bare Cu2O(111), ordered monolayer of the carboxylic acid C12H22O2 (R-COOH → RCOO* + H*, R = undec-10-enyl, H* on a surface anion) / BEEF-vdW on rev-vdW-DF2 geometries (remark: this kind of calculation missed its lab check; a non-stoichiometric surface may be more stable; at one density or more, not every molecule is bonded to the surface; at one density or more, protons moved, so the layer isn't quite the equation's product; at one density or more, includes a rearrangement of the surface) / packing density with the lowest energy per molecule (out of 3.23 and 4.84): 3.23 molecules/nm²
gas-phase dissociative ionization e⁻ + PH2(OSiMe3) → PH2 + OSiMe3⁺ (rearranged) + 2 e⁻ / r²SCAN-D4//ωB97X-D3(BJ) (remark: not checked against measurements) / thermochemical threshold energy at 0 K: 9.80 eV
a Si dangling bond (backed by two Si and one O) near the interface of ZrO2/SiO2 on Si(001), 0.5 Å into the Si from interface 4, the lower (001) face of Si against SiO2 / HSE06 (remark: one site in one model; this method failed its lab check) / effective correlation energy U (charge 0): 0.84 eV
methylated amorphous SiO$_2$ with 2.8 × 10¹⁴ Si-CH$_3$/cm² and 1.4 × 10¹⁴ OH/cm² (SiOCH model), full inhibitor layer of phenol (bound by phenol → C6H5O* + H*, opening a bond of the surface), grafting density 3.4 molecules/nm², 1.45 nm² simulation cell / rev-vdW-DF2//r²SCAN+rVV10 (remark: r2SCAN+rVV10 missed its lab check on layers' densities and losses; one patch of a glass that a learned potential made; the slab may have a lower form; this layer may not form) / mean reaction energy per molecule: -0.75 eV
the aqueous cleavage of the Si-C bond of SiF3-CH3 (a cluster model of a low-k organosilicate) by HF, 6 further explicit waters, etchant at 1 mol/L, associative path / ωB97M-V/SMD//B3LYP-D4 (remark: this method missed its lab check) / Gibbs energy barrier at 25 °C (largest rise from the reactants or any minimum reached first): 140.1 kJ/mol / log10 of the Eyring rate per bond in s⁻¹ (25 °C, 1 mol/L of etchant): -11.7 / log10 of the second-order Eyring rate constant per bond in L mol⁻¹ s⁻¹ (25 °C, dilute limit): -11.7
otherwise H-covered Si(001)-2×1, reaction SiH2Cl2(g) → SiHCl2* + H* (dissociative adsorption) at the two atoms of one dimer (bare Si and bare Si), 2.36 nm² cell / r²SCAN+rVV10 / zero-point correction to the activation barrier (from the adsorbed state): -0.01 eV / zero-point correction to the transition-state energy (relative to the separated reactants): -0.01 eV / zero-point correction to the adsorption energy before reaction: 0.00 eV / zero-point correction to the reaction energy (from the separated reactants to the product): 0.02 eV
cubic zinc(II) sulfide (F$\bar{4}$3m, No. 216), antiphase boundary with (110) as its boundary plane, offset in-plane from the ideal structure, fixed normal stress giving 3% elongation along the normal, incl. work against it, fault separation d = 32 Å / r2SCAN (remark: not checked against measurements) / computed band gap without the fault: 2.502 eV
bare (010) face of beta-phase Ga$_2$O$_3$, reaction GaCl3(py)* + pyridine(g) → GaCl3(py)2* (py = pyridine) at a top Ga atom (originally bonded to 3 O), simulation cell with a 1.37 nm² cross-section parallel to the surface / rev-vdW-DF2//r²SCAN+rVV10 (remark: not checked against measurements; a state may be metastable; crowded by its periodic images; the surface is metastable, as it has a lower form) / reaction energy of the ligand's uptake: -0.45 eV
cubic Li-Ag-Al compound Li$_2$AgAl (F$\bar{4}$3m, No. 216), r2SCAN lattice parameters and atomic positions / PBEsol / mean Fermi velocity: 10.4 ×10⁵ m/s
aqueous cleavage of the Si-C bond of SiF-CH2 at a corner of the cage Si4(CH2)6, whose other corners bear H (a cluster model of SiC) by acid hydrolysis with H3O⁺, 3 additional explicit waters, etchant concentration 1 mol/L, direct mechanism with no adduct formation, alternative to the lowest-energy path located / LC-ωPBE-D3(BJ)/SMD//B3LYP-D4 (remark: this method missed its lab check; rough, as a constrained structure stands in for a saddle; probably too high, as the hydronium must stay beside the bond) / Gibbs energy barrier at 25 °C (largest rise from the reactants or any minimum reached first): 202.0 kJ/mol
amorphous In-Zn oxide (In:Zn = 1:1), O atom (bonded to 3 In and 1 Zn at 1.89 to 2.39 Å), defect-free, quenched sample 4 / LAK on r²SCAN geometries (remark: such values missed their lab check; a learned potential made the glass) / quadrupole coupling C_Q of ¹⁷O: 2.17 MHz
Ge in place of one Si atom in the top plane of the Si-terminated tetragonal MoSi2(112) surface / BEEF-vdW on rescaled rev-vdW-DF2 geometries (remark: the same calculation in rev-vdW-DF2 missed its lab check on pure metals) / substitution energy (Ge taken from solid Ge, Si returned to solid Si): -0.21 eV / segregation energy (from the like site 4.4 Å deep, negative if this site is favored): -0.90 eV
CH$_3$CHOH* on Mo(110) / rev-vdW-DF2 / net Bader charge on the adsorbate: -0.50 e / work function change on adsorption (one adsorbate per 1.12 nm²): -0.56 eV / highest harmonic wavenumber of the adsorbate: 3543 cm-1
amorphous SiOCN with 11% H (modelled as Si40O40N18C10H14), reaction Si-C + NH3 → Si-NH2 + H-C of one molecule with one Si-C bond, at one 1.98 Å bond picked for a low transition state and for a low product, with the attacked Si bonded to 2 O, 1 N and 1 C, and the leaving C to 2 H and 2 Si at angles of 97°, 109° and 140° to the bond / rev-vdW-DF2 on r²SCAN+rVV10 geometries (remark: barely checked against measurements; the glass is a bond-switching model; other bonds change too; probably about 0.2 eV too low, to judge by coupled cluster on molecules; includes the molecule's move from another atom, where it may react more easily) / activation barrier (from the molecule's lowest state beside the bond): 0.78 eV
padmaite (PdBiSe), r2SCAN lattice parameters and atomic positions / HSE06 + Boltzmann transport with a constant relaxation time (remark: the same calculation in r2SCAN missed its lab check on Hall coefficients for a constant mean free path; the mean Hall coefficient's sign depends on the scattering that is assumed) / ordinary weak-field Hall coefficient at 295 K (negative if electron-like): -6.17 ×10⁻¹⁰ m³/C
amorphous mixed oxide of indium, gallium and zinc in the atomic proportions 1:1:4, Zn atom (with a share of the trapped electrons; neighbours O at 1.92, 1.98 and 2.05 Å; nearest metal In at 2.58 Å; 2.47 Å from the defect) at interstitial H (charge -1; as a hydroxyl; nearest metals Zn at 2.4 Å, Zn at 2.5 Å, Ga at 2.5 Å, Ga at 2.8 Å and In at 3.2 Å) / r²SCAN ΔSCF (remark: not checked against measurements; a learned potential made the glass; it may ionize in a larger cell; metals trap two of the electrons, and in HSE06 such forms are almost never as stable as charge +1; includes a lasting rearrangement of the glass; without the cell's charged background, about 0.2 eV higher per unit of positive charge) / core-level Zn 2p binding-energy shift (relative to its element's mean in the defect-free film): -0.18 eV
an interstitial N2 molecule in amorphous InGaZnO4 (cooled at 3 K/ps), at a site beside a void where it rests at charge 0 as an N2 molecule, with N bonded to no metal, and N bonded to no metal, Fermi level at the conduction band minimum, against N2 gas / r2SCAN (remark: a learned potential made the glass; not checked against measurements; without dispersion; one site in one model) / formation energy (charge 0): 1.01 eV
germanium, substitutional antimony impurity ($\mathrm{Sb_{Ge}}$), in the q = +1 charge state / r2SCAN / displacement of Sb from the lattice site: 0.01 Å
gaseous Ru(O2CH)2, name: bis(formato)ruthenium / ωB97X-D3(BJ) / Hirshfeld charge on the Ru atom: 0.58 e / Hirshfeld charge on each formato ligand: -0.29 e / Hirshfeld spin population on the Ru atom: 1.89 / Hirshfeld spin population on each formato ligand: 0.06
orthorhombic ordered Hf$_{0.5}$Zr$_{0.5}$O$_2$ (Cmmm, No. 65), zinc replacing zirconium ($\mathrm{Zn_{Zr}}$) / DD-RSH-CAM / highest stable charge: 3 e / lowest stable charge: -2 e
gaseous TaH2Cl, name: chlorodihydridotantalum / B2GP-PLYP-D3(BJ)//ωB97X-D3(BJ) (remark: not checked against measurements; a ground state's spin is unsure) / adiabatic electron affinity: 0.95 eV / anion vertical detachment energy: 1.22 eV
gas-phase ion-pair dissociation e⁻ + FeBr(CO) → Fe(CO)⁺ + Br⁻ + e⁻ / CCSD(T)//ωB97X-D3(BJ) (remark: not checked against measurements) / thermochemical threshold energy at 0 K: 7.80 eV
Ta3Ge (I-4), r2SCAN structure / r²SCAN + Boltzmann transport with a constant relaxation time (remark: this method missed its lab check on Hall coefficients for a constant mean free path) / ordinary weak-field Hall coefficient at 295 K (negative if electron-like) (field along a): 6.22 ×10⁻¹⁰ m³/C / ordinary weak-field Hall coefficient at 295 K (negative if electron-like) (field along c): 3.16 ×10⁻¹⁰ m³/C / ordinary weak-field Hall coefficient at 295 K (negative if electron-like) (averaged over directions): 5.20 ×10⁻¹⁰ m³/C
α-PbO$_2$-type TiO$_2$ supercell (12 formula units) containing 1 Ba on the Ti sublattice and 1 oxygen vacancy, lowest-energy configuration found, zero stress / HSE06 on r²SCAN+rVV10 geometries (remark: the same calculation in r2SCAN+rVV10 missed its lab check; the rutile cell is probably only metastable; the rutile cell is partly reconstructed; the rutile cell can't hold a distortion that may lower it; the α-PbO2-type cell is probably only metastable; the α-PbO2-type cell is partly reconstructed; these methods wrongly put other TiO2 phases below rutile; the α-PbO2-type cell's phonons weren't tested) / energy relative to the rutile phase: -88.8 meV per formula unit